First-principles data

Compound; Space group; Functional; Result
Sr2Ca4TeSe5; C2; HSE06; calculated band gap 2.83 eV
NaLaHf₂O₆; R3; HSE12s; calculated band gap 6.09 eV
W₃Al₄; I4/mmm; SevenNet-0 (machine-learned potential); "shear modulus (Hill average) 23.28 GPa; Young's modulus (Hill average) 66.04 GPa; elastic constant C11 146.0 GPa; elastic constant C12 109.8 GPa; elastic constant C13 132.4 GPa; elastic constant C33 236.2 GPa"
Sc₂AgGa; Fm3̄m; AM05; formation energy -0.48 eV/atom